| compound | symmetry | system | functional | remark | result |
|---|---|---|---|---|---|
| Co3PtNi4 | P4/mmm | - | PBEsol+DMFT | - | max. long-lived d moment (PM state) 1.317 Bohr magnetons; largest instantaneous d-shell magnetic moment 1.783 Bohr magnetons; mass enhancement m*/m 2.972 |
| SnHfBr6 | C2/m | - | r²SCAN+D3(BJ) | doubtful | electron effective mass m* 0.69 m0 |
| YTiPt6 | P4/mmm | - | MACE-MPA-0 (machine-learned potential) | without LO-TO splitting | highest phonon wavenumber at q = 0 (without LO–TO splitting) 239 1/cm |
| ThSi2-type yttrium disilicide | I4_1/amd | - | hybrid DFT (HSE06) | - | average DOS within approximately ±0.2 eV of the Fermi level 0.323 states/eV per atom |
| calcium nitride chloride (Ca2NCl) | R-3m | - | GLLB-SC | - | electron effective mass m* 0.63 m0 |
| AgBC4As4 | P-43m | - | DFT (LDA) | - | average volume per atom 29.5 Å³/atom |
| InGa2Al2P5 | Imm2 | - | DFT (r2SCAN) | - | calculated band gap 1.78 eV |
| FeSi-type chromium monosilicide | - | (111) plane strained biaxially by +3%, remaining dimensions unchanged | DFT (PBEsol) | doubtful: the average over energy may be far from the value at the Fermi level itself, and can even change the other way | average DOS within approximately ±0.2 eV of the Fermi level 1.139 states/eV per atom |
| Fe3Ni | Cmmm | - | DFT (PBEsol) | - | bulk elastic modulus 186 GPa |
| Ag2CdSiS2Se2 | C2 | uniaxially strained by +1.6% along [010] | PET-OMat-S (machine-learned potential) | - | average volume per atom 24.6 Å³/atom |
| Rb2KI3Br6 | C2/m | - | hybrid DFT (HSE06) | doubtful | harmonic mean of the directional hole effective masses 1.424 m0 |
| Sr2MgSe3 | P-3m1 | - | DFT (r2SCAN) | - | average volume per atom 27.2 Å³/atom |